Q: What does r2SCAN give for SrCs<sub>2</sub>As<sub>2</sub>O<sub>7</sub> in C2/c?
A: The ΔE(VB1–VB2) is 0.00 eV.

Q: What does r2SCAN give for Sn<sub>2</sub>Sr<sub>6</sub>O in P2<sub>1</sub>/c?
A: The ΔE(VB1–VB2) is 0.00 eV.

Task: estimate the r2SCAN result for K6H3ClF2 in C2/m.
Answer: ΔE(VB1–VB2) 0.00 eV

Task: estimate the r2SCAN+rVV10 result for YNaK<sub>2</sub>Br<sub>6</sub> in P2<sub>1</sub>/c.
Answer: ΔE(VB1–VB2) 0.00 eV